{"compound": "InAlSb2", "space_group": "R3m, no. 160", "system": "Sb-site Sn (next to 3 Al and 1 In), site fraction 1/14", "method": "PBE", "remark": "doubtful", "substitution energy [eV]": 0.79}